First-principles data

## Co2PdCuO (P4/mmm)
DFT (PBEsol) results
net magnetic moment: 0.58 μB/atom